DFT results

| formula | symmetry | system | theory | remark | result |
|---|---|---|---|---|---|
| hafnon (hafnium silicate) | - | point defect Co_Hf, spin magnetic moments of 3 and 2 μB in charge states -2 and -3, respectively | HISS | such values missed their lab check | emission linewidth at 0 K for hole capture by the -3 charge state 0.55 eV |
| cubic gallium arsenide | - | point defect W_i, spin magnetic moments of 3 and 2 μB in charge states +3 and +2, respectively | hybrid DFT (HSE06) | such values missed their lab check | free-to-bound emission linewidth at 0 K (electron capture in charge state +3) 0.12 eV |
| zincblende silicon carbide | - | point defect Si_i, spin magnetic moments of 0 and 1 μB in charge states +4 and +3, respectively | HISS | such values missed their lab check | free-to-bound emission linewidth at 0 K (electron capture in charge state +4) 0.27 eV; emission linewidth at 0 K for hole capture by the +3 charge state 0.30 eV |
| 2H-aluminum nitride | - | Va_N-Si_Al pair, spin magnetic moments of 0 and 1 μB in charge states 0 and -1, respectively | HISS | such values missed their lab check | emission linewidth at 0 K for hole capture by the -1 charge state 0.55 eV |
| zincblende boron nitride | - | point defect Co_B, spin magnetic moments of 2 and 3 μB in charge states 0 and -1, respectively | hybrid DFT (HSE06) | such values missed their lab check | free-to-bound emission linewidth at 0 K (electron capture in charge state 0) 0.57 eV; emission linewidth at 0 K for hole capture by the -1 charge state 0.53 eV |
| HZO | #7 | Va_O-Si_Hf pair, O site, 2 Hf + 1 Zr neighbours at a mean 2.11 Å, net moment 0 μB at charge 0 and 1 μB at charge -1, metastable form at charge 0 | HISS | one vibration describes it poorly; the host also self-traps holes; such values missed their lab check | emission linewidth at 0 K for hole capture by the -1 charge state 0.41 eV |
| α-alumina | - | point defect C_O, spin magnetic moments of 0 and 1 μB in charge states +2 and +1, respectively | DD-r2SCAN | it has rearranged away from the named sites; a lower electronic state was found; one charge is never the lowest (negative U); such values missed their lab check | free-to-bound emission linewidth at 0 K (electron capture in charge state +2) 0.99 eV; emission linewidth at 0 K for hole capture by the +1 charge state 0.65 eV |
| β-gallium oxide | #12 | Va_Ga-Mg_Ga pair, on two Ga sites with 4 and 6 O neighbours (mean bond lengths 1.84 and 2.00 Å, respectively), total moment 1 μB at q = +1 and 2 μB at q = 0, metastable geometry at q = +1 and 0 | HISS | the same atoms are lower as another defect; may be a broken-symmetry spin state; one charge is never the lowest (negative U); the pair isn't bound at some charges; such values missed their lab check | free-to-bound emission linewidth at 0 K (electron capture in charge state +1) 0.58 eV |